Simulation summary

Compound	System	Method	Remark	Result
clean copper (111) surface	reaction Co(iPr-amd)2 → C16H33CoN4* + H* (by C-H scission; Co(iPr-amd)2 = bis(N,N'-diisopropylacetamidinato)cobalt), supercell area of 1.48 nm²	rev-vdW-DF2//r²SCAN+rVV10	r2SCAN+rVV10 missed its lab check on barriers; a lower, reacted state exists; the adsorbed molecule has a nearly broken bond	reaction barrier from the adsorbed state 0.91 eV
amorphous Ta2O5 with 4.7 OH per nm², carrying the product of O-H* + Ru(acac)2(CO)2 → O-Ru(acac)(CO)2* + Hacac	reaction Ru(acac)(CO)2* + H2 → RuH(CO)2* + Hacac, at a gas pressure of 10 Pa, in a 1.27 nm² simulation cell	transition-state theory on r²SCAN+rVV10	not checked against measurements; one patch of a glass that a learned potential made; the precursor's own reaction is doubtful; the reference surface relaxed to a lower form; the slab has a lower form	Arrhenius activation energy for product desorption into the gas phase at 250 °C 0.65 eV; base-10 logarithm of the Arrhenius A factor for release of the gaseous product from the surface, in s⁻¹, at 250 °C 18.0; log10 of the rate coefficient for desorption of the gaseous product in s⁻¹ at 250 °C 11.8
disordered RuO₂ adlayer on Ru(0001) with surface OH coverage of 3.8 per nm² (model of native RuOx on Ru)	reaction O-H* + Ru(tmm)(CO)3 → O-Ru(CO)3(tmm·H)* (Ru(tmm)(CO)3 = tricarbonyl(trimethylenemethane)ruthenium) at a full inhibitor layer of butylphosphonic acid (bound by BuPO3H2 + OH* → PC4H10O3* + H2O; 3.8 per nm²), less one molecule per cell,, at a gas pressure of 10 Pa, in a 1.57 nm² simulation cell	transition-state theory on optB88-vdW//r²SCAN+rVV10	not checked against measurements; a surface atom is drawn up, over an unknown barrier; from a constrained structure, not a true saddle; its electronic state is in doubt; one patch of a glass that a learned potential made; the reference layer relaxed to a lower form; with estimated vibrations	decadic logarithm of the rate coefficient in s⁻¹ for reaction out of the adsorbed state at 250 °C -19.8
clean platinum (111) surface	reaction C4H9S* + H2 → BuSH + H* at a full inhibitor layer of butanethiol (bound by BuSH → C4H9S* + ½ H2; 5.4 per nm²), at a gas pressure of 10 Pa, in a 1.67 nm² simulation cell	transition-state theory on r²SCAN+rVV10	this method missed its lab check on layers' densities and losses; a lower path may exist; the loss may only thin the layer; the reference surface relaxed to a lower form	lg(r_net / s⁻¹) per site, competing pathways excluded, T = 150 °C -5.2; lg(r_net / s⁻¹) per site, competing pathways excluded, T = 250 °C -3.6; lg(r_net / s⁻¹) per site, competing pathways excluded, T = 350 °C -2.4; lg(r_net / s⁻¹) per site, competing pathways excluded, T = 450 °C -1.6
wurtzite-structure (B4) CoO(0001) with 5.7 bridging OH per nm², standing in for the native oxide of cobalt	reaction C2H5O* + H2 → EtOH + H* at a full inhibitor layer of ethanol (bound by EtOH + OH* → C2H5O* + H2O; 5.7 per nm²), at a gas pressure of 10 Pa, in a 1.40 nm² simulation cell	transition-state theory on r²SCAN+rVV10	this method missed its lab check on layers' densities and losses; the reference surface relaxed to a lower form	log10 kr (reverse reaction, kr in s⁻¹) at 250 °C 10.8; Arrhenius activation energy for product desorption into the gas phase at 250 °C 0.89 eV; base-10 logarithm of the Arrhenius A factor for release of the gaseous product from the surface, in s⁻¹, at 250 °C 17.7; log10 of the rate coefficient for desorption of the gaseous product in s⁻¹ at 250 °C 9.2; lg of the reactive collision probability at the surface at 250 °C -9.6
bare W(110)	reaction WF6 → WF5* + F* at a full inhibitor layer of bis(dimethylamino)dimethylsilane (bound by SiMe2(NMe2)2 → SiC4H12N* + C2H6N*; 1.3 per nm²), 1.48 nm² cell	r²SCAN+rVV10	the inhibitors move aside, over an unknown barrier	QTAIM charge of the reacting F atom at the transition state -0.75 e
α-cristobalite SiO2(101) with 4.9 NH2 per nm²	reaction N-H* + Hf(MeCp)2Me(OMe) → N-Hf(MeCp)2(OMe)* + CH4 (Hf(MeCp)2Me(OMe) = methoxo(methyl)bis(methylcyclopentadienyl)hafnium), 1.63 nm² cell	r²SCAN+rVV10	not checked against measurements; the slab has a lower form; the surface is metastable, as it has a lower form	reaction energy from the separated reactants to the adsorbed products -1.83 eV; reaction energy between isolated reactants and isolated products -1.59 eV; energy required to desorb the gaseous product 0.24 eV
Si₀.₅Ge₀.₅(100) with OH on each dimer's Si and H on its Ge, on alternate sides of the row	reaction Ge-H* + MoOCl4 → Ge-Cl* + MoHOCl3, supercell area of 1.22 nm²	rev-vdW-DF2//r²SCAN+rVV10	r2SCAN+rVV10 missed its lab check on barriers; one random arrangement of the alloy	apparent barrier (transition state vs. separated reactants) -0.57 eV
bare cubic-phase TaN(100) with a distortion	reaction [C4H12NSi]* + Hf(NMe2)4 → NMe2* + [C4H12NSi]Hf(NMe2)3* (Hf(NMe2)4 = tetrakis(dimethylamido)hafnium) at a full inhibitor layer of bis(dimethylamino)dimethylsilane (bound by SiMe2(NMe2)2 → SiC4H12N* + C2H6N*; 1.3 per nm²), supercell area of 1.54 nm²	optB88-vdW//r²SCAN+rVV10	not checked against measurements; from a constrained structure, not a true saddle; its electronic state is in doubt; the ideal slab's distortion is peculiar to this cell	apparent barrier (transition state vs. separated reactants) 2.47 eV; reaction barrier from the adsorbed state 3.52 eV
(2×1)-O/Mo(110) with 1/2 ML of O at 3-fold sites	reaction [C4H9S]* + Hf(NMe2)4 → NMe2* + [C4H9S]Hf(NMe2)3 (Hf(NMe2)4 = tetrakis(dimethylamido)hafnium) at a full inhibitor layer of butanethiol (bound by BuSH → C4H9S* + ½ H2; 5.0 per nm²), supercell area of 1.82 nm²	r²SCAN+rVV10	not checked against measurements; from a constrained structure, not a true saddle	apparent barrier (transition state vs. separated reactants) 2.93 eV; reaction barrier from the adsorbed state 3.65 eV
amorphous Si₃N₄ with 4.3 NH₂ and 4.3 NH per 100 Å² of surface	reaction N-H* + MoCl5 → N-MoCl4* + HCl at a full inhibitor layer of phenol (bound by phenol → C6H5O* + H*; 1.7 per nm²), at a gas pressure of 10 Pa, in a 1.16 nm² simulation cell	transition-state theory on rev-vdW-DF2//r²SCAN+rVV10	not checked against measurements; its edge-sharing tetrahedra may be unusually reactive; one patch of a glass that a learned potential made; the slab has a lower form; with estimated vibrations	lg(r_net / s⁻¹) per site, competing pathways excluded, T = 250 °C 2.1; lg(r_net / s⁻¹) per site, competing pathways excluded, T = 400 °C 1.2; lg(r_net / s⁻¹) per site, competing pathways excluded, T = 550 °C 0.6
clean ruthenium (0001) surface	reaction [C6H17N2Si]* + Ru(acac)2(CO)2 → [C6H17N2Si]Ru(acac)2(CO)* + CO (Ru(acac)2(CO)2 = bis(acetylacetonato)dicarbonylruthenium) at a full inhibitor layer of bis(dimethylamino)dimethylsilane (bound by SiMe2(NMe2)2 → SiC6H17N2* + ½ H2; 1.9 per nm²), at a gas pressure of 10 Pa, in a 1.57 nm² simulation cell	transition-state theory on r²SCAN+rVV10	not checked against measurements; from a constrained structure, not a true saddle; with estimated vibrations	log10 of the pre-exponential factor for the reaction from the adsorbed state in s⁻¹ at 250 °C 11.4; decadic logarithm of the rate coefficient in s⁻¹ for reaction out of the adsorbed state at 250 °C -7.1
amorphous TiO₂ surface with 4.1 OH per nm², after ligand-exchange chemisorption O-H* + Ru(dmpd)2 → O-Ru(dmpd)* + Hdmpd	H2 adsorbed, supercell area of 1.46 nm²	transition-state theory on optB88-vdW//r²SCAN+rVV10	not checked against measurements; one patch of a glass that a learned potential made; the precursor's own reaction is doubtful	Arrhenius activation energy of molecular desorption at 250 °C 0.27 eV; log10 of the molecular desorption rate constant in s⁻¹ at 150 °C 12.1; log10 of the molecular desorption rate constant in s⁻¹ at 250 °C 12.7; log10 of the molecular desorption rate constant in s⁻¹ at 350 °C 13.1
bare amorphous Al₂O₃ surface	reaction Ru(PhEt)(Et-chd) → Ru(PhEt)* + Et-chd (Ru(PhEt)(Et-chd) = (1-ethyl-1,4-cyclohexadiene)(ethylbenzene)ruthenium), supercell area of 1.11 nm²	HSE06-D3(BJ)//r²SCAN+rVV10	not checked against measurements; one patch of a glass that a learned potential made	reaction energy from the separated reactants to the adsorbed products -1.08 eV; reaction energy between isolated reactants and isolated products -0.01 eV; energy required to desorb the gaseous product 1.07 eV
a-HfO₂ slab with 6.7 surface OH per nm²	reaction MoOCl4 → MoOCl3* + Cl*, at a gas pressure of 10 Pa, in a 1.19 nm² simulation cell	transition-state theory on r²SCAN+rVV10	this method missed its lab check on sticking probabilities; a lower path may exist; a proton moves first, over the path's highest saddle; includes a rearrangement of the surface; one patch of a glass that a learned potential made; other bonds change too	Arrhenius activation energy of the surface reaction starting from the adsorbed state at 250 °C 0.41 eV; log10 of the pre-exponential factor for the reaction from the adsorbed state in s⁻¹ at 250 °C 12.1; decadic logarithm of the rate coefficient in s⁻¹ for reaction out of the adsorbed state at 250 °C 8.2
silicon (100)-(2×1) surface in which every dimer carries one NH₂ group and one hydrogen atom (NH₂ always on the same side of the row)	reaction Si-H* + MoO2Cl2 → Si-(MoO2Cl2·H)*, at a gas pressure of 10 Pa, in a 1.18 nm² simulation cell	transition-state theory on optB88-vdW//r²SCAN+rVV10	r2SCAN+rVV10 missed its lab check on sticking probabilities; an approximate top, which may be no true saddle; the product can fall back, so it assumes a further step that takes 1 s	lg(r_net / s⁻¹) per site, competing pathways excluded, T = 150 °C -0.2; lg(r_net / s⁻¹) per site, competing pathways excluded, T = 250 °C -3.0; lg(r_net / s⁻¹) per site, competing pathways excluded, T = 350 °C -4.9; lg(r_net / s⁻¹) per site, competing pathways excluded, T = 450 °C -6.3